First-principles data

According to RPBE on rescaled r2SCAN geometries, a free-standing 0.84 nm thick (0001) film of vanadium disilicide (P6222) (4 monolayers) has a density of states at the Fermi level of 0.515 states/(eV atom).
At the PBE0-D3(BJ)//ωB97X-D3(BJ) level, the gas-phase dissociative electron attachment e⁻ + MgCpH → MgCp⁻ + H (remark: not checked against measurements) shows a thermochemical threshold energy at 0 K of 1.95 eV.
According to HSE06+rVV10 on r2SCAN+rVV10 geometries, single In atom on freestanding 1T-PtSe2 monolayer with one Se vacancy in the top Se layer (remark: the same calculation in r2SCAN+rVV10 missed its lab check; may not be converged; the highest hop lies on one face, not in the crossing) has an energy relative to the free atom (at the transition state for passing through) of -1.43 eV and an energy relative to an adatom on the pristine sheet (at the transition state for passing through) of 0.29 eV.
According to r2SCAN molecular dynamics, the recoil ejection of Cu from the surface of initially clean Cu(111) surface with H at a coverage of 13.7 × 10¹⁴ cm⁻² (kick along the outward normal to the Cu atom, which has 9 Cu-Cu and 3 Cu-H bonds to the surface and lies 0.79 Å below the highest atom, 0.66 nm² cell at 0 K, one trajectory after a recoil of 5.653 eV) has a magnetic moment within the Cu's atomic spheres (at 130.55 fs) of 0.24 μB and a magnetic moment within the Cu's atomic spheres (at 174.55 fs) of 0.30 μB.
According to r2SCAN ΔSCF on HSE06 geometries, a Si atom (bonded to 4 O at 1.61 to 1.74 Å and 1 H at 1.62 Å; bonded to the added H; 0.5 Å into the amorphous SiO2 from the interface) at interstitial H (charge -1; 0.4 Å into the amorphous SiO2 from the interface) in a stack of o-Hf0.5Zr0.5O2(100)/a-SiO2 heterostructure (remark: atoms' shifts narrowly missed their lab check; one small model of the interface; the alloy is an ordered stand-in; the frozen core made Si's shifts 12% too large in test molecules) has a core-level Si 2p binding-energy shift (relative to the same atom without the defect) of -0.68 eV.
At the r2SCAN ΔSCF on HSE06 geometries level, a Ge atom (bonded to 1 H at 1.53 Å and 3 Ge at 2.40 to 2.43 Å; 2.3 Å into the Ge from the interface) in a stack of GeO2 film on the Ge(001) substrate in model 2 (remark: atoms' shifts narrowly missed their lab check; one small model of the interface) shows a core-level Ge 2p binding-energy shift (relative to the mean line inside the Ge) of -0.12 eV.
According to optB88-vdW//PBE0-D3(BJ), the gas-phase reaction CH3CH2CH3 → CH3CHCH3 + H (remark: not checked against measurements) has a reaction enthalpy at 298 K of 399.0 kJ/mol.
At the PBEsol ΔSCF on r2SCAN+rVV10 geometries level, a C atom (bonded to H, 2 C and Mg; one of 6 alike) of intact adsorbed MgCp2 on a-Si3N4 surface at coverages of 4.3 nm⁻² for NH2 and 4.3 nm⁻² for NH (coverage 0.86 × 10¹⁴ cm⁻²) (remark: its lab check passed, but had no case like this; one small patch, and a learned potential made the glass; the surface is metastable, as it has a lower form; partly dissociated, with a bond stretched by over 18%) shows a core-level C 1s binding energy (from the vacuum level of the adsorbate-free surface, calibrated to one measured line) of 287.71 eV.
According to transition-state theory on HSE06-D3(BJ)//r2SCAN+rVV10, the reaction [C2H5O]* + MoCl5 → Cl* + [C2H5O]MoCl4 at a full inhibitor layer of ethanol (bound by EtOH + OH* → C2H5O* + H2O; 3.4 per nm²) on a-SiO2 (4.1 OH/nm²) (in-plane cell area 1.45 nm², pressure of the gas 10 Pa) (remark: not checked against measurements; one patch of a glass that a learned potential made; the slab has a lower form; with estimated vibrations) has a log10 of the net rate per site in s⁻¹, ignoring competing reactions (250 °C) of -5.9, a log10 of the net rate per site in s⁻¹, ignoring competing reactions (400 °C) of -4.9 and a log10 of the net rate per site in s⁻¹, ignoring competing reactions (550 °C) of -4.3.
At the PBEsol ΔSCF on r2SCAN geometries level, the S–vacancy complex (S_O–V_O) in monoclinic hafnia (charge +2, on the O site with 3 Hf at 2.04 to 2.14 Å, atom: O with 4 Hf at 2.12 to 2.33 Å, 2.3 Å from the defect) (remark: such values missed their lab check) shows a core-level O 1s binding-energy shift (relative to the same site in the perfect crystal) of 0.76 eV and a core-level O 1s binding-energy shift (relative to the mean over O's sites in the perfect crystal) of 0.99 eV.
According to r2SCAN+rVV10, the reaction Mg(NMe3)2* + 2 Cl* → Mg vacancy + MgCl2(NMe3)2(g) at a top Mg atom (originally bonded to 5 Cl) on MgCl2(10-14) (1.56 nm² cell) (remark: not checked against measurements; a state may be metastable) has a desorption energy of the etch product of 2.04 eV.
At the transition-state theory with Eckart tunneling on r2SCAN-D4//ωB97X-D3(BJ) level, the oxidative addition NiCl2(g) + H2O(g) → NiH(OH)Cl2(g) (remark: the same calculation in ωB97M-V missed its lab check on rates; needs a change of spin, so may be far slower; may be far slower at low pressure; a path in another spin may be far faster) shows a log10 of the rate constant in cm³ molecule⁻¹ s⁻¹ (100 °C, triplet path, high-pressure limit) of -47.6, a log10 of the rate constant in cm³ molecule⁻¹ s⁻¹ (200 °C, triplet path, high-pressure limit) of -39.9, a log10 of the rate constant in cm³ molecule⁻¹ s⁻¹ (300 °C, triplet path, high-pressure limit) of -34.8 and a log10 of the rate constant in cm³ molecule⁻¹ s⁻¹ (400 °C, triplet path, high-pressure limit) of -31.2.
At the rev-vdW-DF2 level, the bond scission of adsorbed SiH3F that gives SiH2F* and H* on iridium (211) (remark: not checked against measurements; a pose with a barely broken bond is lower) shows a reaction energy (each species adsorbed separately) of -1.86 eV.
According to HSE06-D3(BJ)//r2SCAN+rVV10, bis(ethylcyclopentadienyl)ruthenium adsorbed on a full inhibitor layer of butylphosphonic acid (bound by BuPO3H2 + OH* → PC4H10O3* + H2O; 5.4 per nm²), less one molecule per cell, on a-Al2O3 (7.2 OH/nm²) (1.11 nm² supercell) (remark: not checked against measurements; one patch of a glass that a learned potential made; the reference layer relaxed to a lower form; the slab has a lower form) has a molecular adsorption energy (negative if bound) of -0.81 eV.
According to r2SCAN ΔSCF on r2SCAN+rVV10 geometries, a Cl atom (bonded to Ta) of intact adsorbed TaCl5 on clean (110) surface of NiAl (coverage 1.08 × 10¹⁴ cm⁻²) (remark: its lab check passed, but had no case like this; a charge-transfer final state, so the main line may lie higher) has a core-level Cl 2p3/2 binding energy (from the Fermi level, calibrated to one measured line) of 197.65 eV.
At the PBEsol ΔSCF on HSE06 geometries level, an O atom (bonded to 3 Hf at 2.06 to 2.22 Å; 1.7 Å from the defect's centre; 2.6 Å into the amorphous HfO2 from the interface) at an O vacancy (charge +2; 4.1 Å into the amorphous HfO2 from the interface) in a stack of a-HfO2 on a-Al2O3 (remark: atoms' shifts narrowly missed their lab check; one small model of the interface) shows a core-level O 1s binding-energy shift (relative to the mean line inside the amorphous HfO2 without the defect) of 0.81 eV, an initial-state part of the O 1s shift (relative to the mean line inside the amorphous HfO2 without the defect) of 0.79 eV and a final-state (screening) part of the O 1s shift (relative to the mean line inside the amorphous HfO2 without the defect) of 0.02 eV.
At the r2SCAN ΔSCF level, the metal atom (of those within 4 Å) whose 1s level changes most at interstitial H (charge +1) in indium zinc oxide (amorphous, 1 In per 1 Zn) (remark: not checked against measurements; a learned potential made the glass; some sites aren't minima in HSE06; some sites include a lasting rearrangement of the glass) shows a scatter (1σ) of the core-level Zn 2p binding-energy shift (over 7 sites where that is Zn) of 0.30 eV.
According to r²SCAN, a Zn atom (bonded to 4 O; 2.47 Å from the defect) at interstitial H (charge +1; as a hydroxyl; nearest metals Ga at 2.5 Å, Zn at 2.5 Å, Zn at 2.5 Å, Zn at 2.6 Å and Zn at 2.9 Å) in In-Ga-Zn oxide (amorphous, 1:1:4 metal atomic ratio) (remark: such values missed their lab check; a learned potential made the glass) has a quadrupole coupling C_Q of ⁶⁷Zn of -20.4 MHz and a field-gradient asymmetry η of 0.84.
At the r²SCAN level, a hole-induced peroxide defect (self-trapped holes, net charge +2) in amorphous InGaZnO4 generated by melt quenching at 270 K/ps (within a few Å of an O site at EV, original bond distances 1.94/1.99/2.00 Å (Zn–O) and 2.22 Å (In–O)) (remark: a learned potential made the glass; not checked against measurements, and a related check on crystals missed; a single hole may be bound too weakly; one site in one model; includes a lasting rearrangement of the glass) shows a transition level below conduction band (+2/+1) of 1.39 eV and a transition level above valence band (+2/+1) of 0.10 eV.
According to r2SCAN+rVV10, the reaction Si-N + HCl → Si-Cl + H-N of one molecule with one Si-N bond in amorphous SiOCN with 11 at.% H (Si40O40N18C10H14 model) (at one 1.74 Å bond picked as typical, with the attacked Si bonded to 3 O and 1 N, and the leaving N to 1 H and 2 Si at angles of 107° and 139° to the bond, before the molecule comes) (remark: the glass is a bond-switching model) has a Bader charge of the attacked Si of 3.22 e and a Bader charge of the leaving N of -1.96 e.
At the RPBE//rev-vdW-DF2 level, the reaction TiBr4* + Si* → TiBr3* + SiBr* on Si-terminated C54-TiSi2(111) (remark: the surface itself rearranges; the barrier may be too low, as DFT didn't follow the whole path) shows an activation barrier from the separately adsorbed reactants of 0.23 eV.
According to transition-state theory on r2SCAN+rVV10, the etch step *Re + *F → ReF(g) (the Re is an adatom, and takes F from the terrace) on Re(0001) with a terrace F density of 1.0 per nm² (1.05 nm² surface cell) (remark: not checked against measurements; a higher saddle may lie on the way; the products lie above the transition state) has a log10 of the rate constant of crossing the barrier in s⁻¹ (25 °C) of 5.3, a log10 of the rate constant of crossing the barrier in s⁻¹ (250 °C) of 8.5 and a log10 of the rate constant of crossing the barrier in s⁻¹ (600 °C) of 10.2.
According to ωB97M-V/SMD//B3LYP-D4, Si–H bond cleavage in the silicon cluster model SiH(SiH3)2-H by OH⁻ in aqueous solution (no further explicit waters, etchant at 1 mol/L, associative path) (remark: this method missed its lab check; with so few waters the separated reactants lie too high, so the etchant seems too reactive) has a Gibbs energy barrier at 25 °C (largest rise from the reactants or any minimum reached first) of 40.6 kJ/mol and a log10 of the Eyring rate per bond in s⁻¹ (25 °C, 1 mol/L of etchant) of 5.7.
At the r2SCAN on HSE06 geometries level, an aluminum–nitrogen divacancy (V_Al–V_N) in w-aluminum nitride (charge +3, spin 3/2, about Cs symmetry, nucleus: N with 4 Al at 1.89 Å, 2.88 Å from the atom with the most spin, mean of 2 alike) (remark: a state with opposed spins is lower; the ground state is unsure) shows a quadrupole coupling eQVzz/h of ¹⁴N of 0.26 MHz and a net spin on the atom (in its Voronoi cell) of 0.051 electrons.